DFT results

CoB(2 1 0) surface (Pnma), slab: large
functional: learned potential, on a structure that it relaxed and DFT didn't
ΔE_F* (MLFF energy and relaxation, not DFT-relaxed): -0.51 eV

W5Al8 (I4/m), (231) surface, slab: large
functional: learned potential, on a structure that it relaxed and DFT didn't
ΔE_F* (MLFF energy and relaxation, not DFT-relaxed): -1.54 eV